First-principles data

Compound; Symmetry; Case; Functional; Result
InAgTeSe; P1; P1 order with 58% unlike pairs; HSE06; average volume per atom 31.1 Å³/atom
intermetallic YCoIn5; P4/mmm; +1.6% uniaxial strain along [001]; SCAN; calculated band gap 0.00 eV
intermetallic Ca2MgAu4Ga3; P-4m2; -; PET-OMat-S (machine-learned potential); average volume per atom 21.4 Å³/atom
Fe3AlN4 (iron aluminum nitride); R3m; +2.4% biaxial strain in the (0001) plane; TPSS; "DOS within ~0.2 eV of E_F 0.558 states/eV per atom; DOS spin polarization near E_F -5.83 %; highest spin moment of any atom 0.120 Bohr magnetons"